LaAuZnIn (F-43m)
functional: r2SCAN meta-GGA
reflectance (450 nm): 45 %
reflectance (550 nm): 64 %
reflectance (633 nm): 71 %
reflectance (650 nm): 73 %

W3NiP4 (Pm)
functional: r2SCAN meta-GGA
shear modulus: 96.6 GPa
Young's modulus: 250 GPa
Poisson ratio: 0.30
density: 10.8 g/cm³
hydrostatic bulk modulus: 203 GPa
universal anisotropy index: 0.56

RbLaPd2H6 (C2/c)
functional: r2SCAN meta-GGA
energy of formation: -0.4 eV per atom

Rh5Zn2SiB2 (P4/mbm)
functional: r2SCAN meta-GGA
mean Bader basin volume (Rh): 15.1 Å³
mean Bader basin volume (Zn): 10.8 Å³
mean Bader basin volume (Si): 10.1 Å³
mean Bader basin volume (B): 6.7 Å³